Calculated properties

Calculations on ZnS (zinc sulfide) in F$\bar{4}$3m, no. 216 (sheared along [11$\bar{2}$] on (111), cell otherwise free to relax) with DFT (r2SCAN) yield a Zn-S bond length (most elongated bond of this type) under a shear strain of 59.5% of 2.519 angstrom.